Formula, Case, Functional, Remark, Result
a-In–Ga–Zn–O with cation ratio In:Ga:Zn = 4:2:3, "In atom (bonded to 5 O at 2.10 to 2.16 Å), quenched, defect-free, sample ID 6", HSE06 on r2SCAN geometries, "such values missed their lab check, which had only other elements; a learned potential made the glass; the sign means little, as η is near 1", quadrupole coupling C_Q of ¹¹⁵In -122 MHz
a-In–Ga–Zn–O with cation ratio In:Ga:Zn = 10:1:1, "In atom (neighbours O at 2.06, 2.07, 2.13, 2.16 and 2.26 Å; nearest metal Ga at 2.92 Å; 2.65 Å from the defect) at interstitial H (charge +1; as a hydroxyl; nearest metals In at 2.5 Å, In at 2.7 Å, Ga at 2.7 Å, In at 2.8 Å and In at 2.9 Å)", LAK on r2SCAN geometries, "such values missed their lab check, which had only other elements; a learned potential made the glass; includes a lasting rearrangement of the glass", quadrupole coupling C_Q of ¹¹⁵In -285 MHz; field-gradient asymmetry η 0.85
In2O3 in the amorphous phase, "In atom (bonded to 6 O at 2.03 to 2.39 Å), quenched, defect-free, sample ID 3", r2SCAN with semicore states, "such values missed their lab check, which had only other elements; a learned potential made the glass", quadrupole coupling C_Q of ¹¹⁵In -339 MHz
a-InGaZnO4 obtained at a quenching rate of 270 K ps⁻¹, "In atom (bonded to 5 O; 3.93 Å from the defect) at an O vacancy (charge +2; the missing O was bonded to 1 In, 1 Ga and 2 Zn; nearest metals Ga at 2.2 Å, In at 2.4 Å, Zn at 2.7 Å, Zn at 2.9 Å and Ga at 3.3 Å)", LAK on r2SCAN geometries, "such values missed their lab check, which had only other elements; a learned potential made the glass", quadrupole coupling C_Q of ¹¹⁵In 214 MHz
amorphous In-Ga oxide (In:Ga = 1:2), "In atom (bonded to 6 O; 3.86 Å from the defect) at an O vacancy (charge +2; the missing O was bonded to 1 In and 2 Ga; nearest metals Ga at 2.1 Å, In at 2.1 Å, Ga at 2.2 Å, Ga at 2.6 Å and Ga at 3.4 Å)", LAK on r2SCAN geometries, "such values missed their lab check, which had only other elements; a learned potential made the glass; includes a lasting rearrangement of the glass", quadrupole coupling C_Q of ¹¹⁵In 105 MHz
a-In–Ga–Zn–O with cation ratio In:Ga:Zn = 4:1:1, "In atom (bonded to 6 O; to 5 O without the defect; 3.80 Å from the defect) at interstitial H (charge +1; as a hydroxyl; nearest metals Zn at 2.4 Å, In at 2.5 Å, In at 2.6 Å, In at 2.7 Å and In at 2.7 Å)", LAK on r2SCAN geometries, "such values missed their lab check, which had only other elements; a learned potential made the glass", quadrupole coupling C_Q of ¹¹⁵In 276 MHz
a-In–Ga–Zn–O with cation ratio In:Ga:Zn = 2:2:1, "In atom (bonded to 5 O; 3.78 Å from the defect) at interstitial H (charge -1; as a hydroxyl; nearest metals In at 2.6 Å, In at 2.8 Å, In at 2.9 Å, Ga at 3.0 Å and In at 3.1 Å)", LAK on r2SCAN geometries, "such values missed their lab check, which had only other elements; a learned potential made the glass; the structure isn't a minimum in HSE06; metals trap two of the electrons, and in HSE06 such forms are almost never as stable as charge +1; includes a lasting rearrangement of the glass", quadrupole coupling C_Q of ¹¹⁵In 149 MHz
a-In–Ga–Zn–O with cation ratio In:Ga:Zn = 2:1:1, "In atom (bonded to 4 O; to 5 O without the defect; 2.70 Å from the defect) at an O vacancy holding two H (charge +2; as one H on metal and a hydroxyl; the missing O was bonded to 4 In; nearest metals In at 2.0 Å, In at 2.3 Å, In at 2.4 Å, In at 2.7 Å and In at 3.6 Å)", DFT (r2SCAN), "such values missed their lab check, which had only other elements; a learned potential made the glass", quadrupole coupling C_Q of ¹¹⁵In -253 MHz; field-gradient asymmetry η 0.37
a-In–Ga–Zn–O with cation ratio In:Ga:Zn = 1:2:1, "In atom (bonded to 5 O; 3.77 Å from the defect) at an O vacancy holding one H (charge +1; as H on metal; the missing O was bonded to 1 Ga and 3 Zn; nearest metals Zn at 1.7 Å, Zn at 1.9 Å, Zn at 2.1 Å, Ga at 2.7 Å and In at 3.5 Å)", DFT (r2SCAN), "such values missed their lab check, which had only other elements; a learned potential made the glass", quadrupole coupling C_Q of ¹¹⁵In -123 MHz; field-gradient asymmetry η 0.30
a-In–Ga–Zn–O with cation ratio In:Ga:Zn = 3:1:1, "In atom (bonded to 5 O at 2.03 to 2.38 Å), quenched, defect-free, sample ID 1", HSE06 on r2SCAN geometries, "such values missed their lab check, which had only other elements; a learned potential made the glass; the sign means little, as η is near 1", quadrupole coupling C_Q of ¹¹⁵In -116 MHz
a-In–Ga–Zn–O with cation ratio In:Ga:Zn = 2:1:2, "In atom (bonded to 5 O; 3.95 Å from the defect) at an O vacancy (charge +2; the missing O was bonded to 2 In and 1 Zn; nearest metals In at 2.3 Å, In at 2.4 Å, Zn at 2.8 Å, In at 2.8 Å and In at 3.1 Å)", DFT (r2SCAN), "such values missed their lab check, which had only other elements; a learned potential made the glass", quadrupole coupling C_Q of ¹¹⁵In -182 MHz; field-gradient asymmetry η 0.31
amorphous In-Ga mixed oxide with a molar In-to-Ga ratio of 3:1, "In atom (bonded to 6 O; 2.74 Å from the defect) at an O vacancy holding two H (charge +2; as one H on metal and a hydroxyl; the missing O was bonded to 1 In and 2 Ga; nearest metals In at 1.8 Å, Ga at 1.8 Å, Ga at 2.7 Å, Ga at 2.9 Å and Ga at 3.5 Å)", DFT (r2SCAN), "such values missed their lab check, which had only other elements; a learned potential made the glass", quadrupole coupling C_Q of ¹¹⁵In -159 MHz; field-gradient asymmetry η 0.32
a-In–Ga–Zn–O with cation ratio In:Ga:Zn = 5:1:6, "In atom (bonded to 6 O; 2.72 Å from the defect) at interstitial H (charge -1; as a hydroxyl; nearest metals Zn at 2.4 Å, Zn at 2.5 Å, In at 2.7 Å, Zn at 2.9 Å and Zn at 3.3 Å)", DFT (r2SCAN), "such values missed their lab check, which had only other elements; a learned potential made the glass; it may ionize in a larger cell; metals trap two of the electrons, and in HSE06 such forms are almost never as stable as charge +1", quadrupole coupling C_Q of ¹¹⁵In -143 MHz; field-gradient asymmetry η 0.38
a-In–Ga–Zn–O with cation ratio In:Ga:Zn = 5:1:3, "In atom (with a share of the trapped electrons; neighbours O at 2.12, 2.13, 2.14 and 2.19 Å; nearest metal In at 3.02 Å; 1.69 Å from the defect) at an O vacancy (charge 0; the missing O was bonded to 4 In; nearest metals In at 1.7 Å, In at 1.9 Å, In at 2.1 Å, In at 2.6 Å and Zn at 3.2 Å)", DFT (r2SCAN), "such values missed their lab check, which had only other elements; a learned potential made the glass; it may ionize in a larger cell", quadrupole coupling C_Q of ¹¹⁵In 114 MHz; field-gradient asymmetry η 0.09
amorphous In-Zn mixed oxide with a molar In-to-Zn ratio of 5:1, "In atom (bonded to 5 O at 2.08 to 2.24 Å) (the lower in coupling of 2 such), quenched, defect-free, sample ID 2", DFT (r2SCAN), "such values missed their lab check, which had only other elements; a learned potential made the glass", quadrupole coupling C_Q of ¹¹⁵In 242 MHz; field-gradient asymmetry η 0.46
a-In–Ga–Zn–O with cation ratio In:Ga:Zn = 3:1:2, "In atom (bonded to 6 O at 2.14 to 2.32 Å), quenched, defect-free, sample ID 6", r2SCAN with semicore states, "such values missed their lab check, which had only other elements; a learned potential made the glass", quadrupole coupling C_Q of ¹¹⁵In -139 MHz
amorphous In-Ga mixed oxide with a molar In-to-Ga ratio of 1:1, "In atom (bonded to 5 O; 3.73 Å from the defect) at an O vacancy (charge 0; the missing O was bonded to 2 In and 1 Ga; nearest metals In at 1.6 Å, In at 1.8 Å, Ga at 2.2 Å, Ga at 3.6 Å and Ga at 3.7 Å)", DFT (r2SCAN), "such values missed their lab check, which had only other elements; a learned potential made the glass", quadrupole coupling C_Q of ¹¹⁵In -350 MHz; field-gradient asymmetry η 0.50
amorphous In-Zn mixed oxide with a molar In-to-Zn ratio of 1:1, "In atom (bonded to 5 O at 2.04 to 2.28 Å), quenched, defect-free, sample ID 3", DFT (r2SCAN), "such values missed their lab check, which had only other elements; a learned potential made the glass", quadrupole coupling C_Q of ¹¹⁵In -383 MHz; field-gradient asymmetry η 0.66
amorphous In-Ga-Zn oxide (In:Ga:Zn = 2:1:3), "In atom (bonded to 5 O; to 6 O without the defect; 2.45 Å from the defect) at an O vacancy holding two H (charge +2; as one H on metal and a hydroxyl; the missing O was bonded to 1 In and 2 Zn; nearest metals Zn at 1.9 Å, In at 2.2 Å, Zn at 2.4 Å, In at 3.1 Å and Zn at 3.6 Å)", HSE06 on r2SCAN geometries, "such values missed their lab check, which had only other elements; a learned potential made the glass; the sign means little, as η is near 1", quadrupole coupling C_Q of ¹¹⁵In 95 MHz
a-In–Ga–Zn–O with cation ratio In:Ga:Zn = 1:3:6, "In atom (bonded to 5 O; to 6 O without the defect; 2.59 Å from the defect) at an O vacancy (charge 0; the missing O was bonded to 2 In, 1 Ga and 1 Zn; nearest metals Zn at 1.8 Å, In at 1.8 Å, Ga at 2.3 Å, In at 2.6 Å and Zn at 3.3 Å)", HSE06 on r2SCAN geometries, "such values missed their lab check, which had only other elements; a learned potential made the glass; it may ionize in a larger cell", quadrupole coupling C_Q of ¹¹⁵In 259 MHz
a-In–Ga–Zn–O with cation ratio In:Ga:Zn = 3:2:1, "In atom (neighbours O at 2.14, 2.14, 2.19, 2.20 and 2.31 Å; H at 1.86 Å; nearest metal Ga at 3.01 Å; 1.86 Å from the defect) at an O vacancy holding one H (charge +1; as H on metal; the missing O was bonded to 3 In and 1 Ga; nearest metals Ga at 2.1 Å, In at 2.2 Å, In at 2.3 Å, In at 2.6 Å and Zn at 3.6 Å)", LAK on r2SCAN geometries, "such values missed their lab check, which had only other elements; a learned potential made the glass", quadrupole coupling C_Q of ¹¹⁵In 185 MHz; field-gradient asymmetry η 0.53
a-In–Ga–Zn–O with cation ratio In:Ga:Zn = 1:1:2, "In atom (bonded to 6 O; 3.74 Å from the defect) at an O vacancy (charge +2; the missing O was bonded to 1 In, 1 Ga and 2 Zn; nearest metals Zn at 2.4 Å, Zn at 2.4 Å, Ga at 2.6 Å, Zn at 3.3 Å and Ga at 3.4 Å)", HSE06 on r2SCAN geometries, "such values missed their lab check, which had only other elements; a learned potential made the glass; includes a lasting rearrangement of the glass", quadrupole coupling C_Q of ¹¹⁵In 255 MHz
amorphous In-Ga mixed oxide with a molar In-to-Ga ratio of 2:1, "In atom (bonded to 5 O at 2.11 to 2.24 Å), quenched, defect-free, sample ID 2", DFT (r2SCAN), "such values missed their lab check, which had only other elements; a learned potential made the glass; the sign means little, as η is near 1", quadrupole coupling C_Q of ¹¹⁵In -186 MHz; field-gradient asymmetry η 0.97
a-In–Ga–Zn–O with cation ratio In:Ga:Zn = 1:4:1, "In atom (bonded to 6 O; 3.69 Å from the defect) at interstitial H (charge +1; as a hydroxyl; nearest metals Ga at 2.5 Å, Ga at 2.5 Å, Ga at 2.7 Å, Ga at 2.7 Å and Ga at 2.8 Å)", LAK on r2SCAN geometries, "such values missed their lab check, which had only other elements; a learned potential made the glass", quadrupole coupling C_Q of ¹¹⁵In 241 MHz
a-In–Ga–Zn–O with cation ratio In:Ga:Zn = 1:3:2, "In atom (neighbours O at 2.11, 2.14, 2.14, 2.16 and 2.35 Å; nearest metal Ga at 2.97 Å; 2.27 Å from the defect) at an O vacancy (charge +2; the missing O was bonded to 1 In, 1 Ga and 1 Zn; nearest metals Zn at 1.7 Å, Ga at 2.0 Å, In at 2.3 Å, Ga at 2.6 Å and Ga at 2.8 Å)", LAK on r2SCAN geometries, "such values missed their lab check, which had only other elements; a learned potential made the glass", quadrupole coupling C_Q of ¹¹⁵In 142 MHz; field-gradient asymmetry η 0.81
a-In–Ga–Zn–O with cation ratio In:Ga:Zn = 2:3:1, "In atom (bonded to 6 O; 2.73 Å from the defect) at interstitial H (charge +1; as a hydroxyl; nearest metals Ga at 2.4 Å, Ga at 2.7 Å, In at 2.7 Å, Zn at 2.8 Å and Ga at 2.9 Å)", DFT (r2SCAN), "such values missed their lab check, which had only other elements; a learned potential made the glass", quadrupole coupling C_Q of ¹¹⁵In 152 MHz; field-gradient asymmetry η 0.13